Relaxed structures from a DFT study of the gas-phase protolysis MoF5 + (CH3)3CNH2 → Mo((CH3)3CNH)F4 + HF

They can include metastable forms and fragments. Learned potentials proposed many of the starting structures.

A free molecule (4 C, 4 F, 10 H, 1 Mo and 1 N atoms, doublet), relaxed in ωB97X-D3(BJ):
20
pbc="F F F"
Mo -0.697 0.158 2.316
C 0.477 -1.305 -1.505
H -0.415 -1.943 -1.608
H 0.774 -0.971 -2.51
H 1.301 -1.91 -1.091
C 0.185 -0.092 -0.614
C -0.978 0.722 -1.191
H -1.883 0.099 -1.27
H -0.717 1.084 -2.197
H -1.202 1.592 -0.558
C 1.445 0.767 -0.459
H 1.773 1.129 -1.446
H 1.251 1.639 0.181
H 2.263 0.178 -0.016
N -0.207 -0.633 0.718
H -0.208 -1.649 0.766
F 0.771 0.419 3.382
F -0.881 -1.587 3.01
F -2.516 0.373 2.399
F -0.537 1.93 1.693

The reactants' complex (4 C, 5 F, 11 H, 1 Mo and 1 N atoms, doublet), relaxed in ωB97X-D3(BJ):
22
pbc="F F F"
Mo -1.049 0.154 2.233
F 0.402 0.298 3.427
F -0.794 -1.654 2.14
F -0.901 1.934 1.846
F -2.268 0.231 3.616
F -2.464 0.011 0.998
C 1.761 -0.067 -1.446
H 2.314 0.864 -1.24
H 1.654 -0.162 -2.536
H 2.367 -0.917 -1.091
C 0.382 -0.053 -0.776
C -0.431 1.151 -1.251
H -0.549 1.107 -2.344
H -1.43 1.163 -0.795
H 0.079 2.096 -1.003
C -0.356 -1.365 -1.041
H -1.354 -1.362 -0.583
H -0.472 -1.508 -2.126
H 0.209 -2.225 -0.644
N 0.59 0.076 0.707
H 1.179 -0.693 1.022
H 1.131 0.921 0.888
